First-principles data

Formula	Space group	Method	Remark	Formation energy [eV/atom]
monoclinic SbBiTeSe2	Cm	vdW-DF3-opt2	doubtful: it includes the strain energy of another functional's geometry	-0.24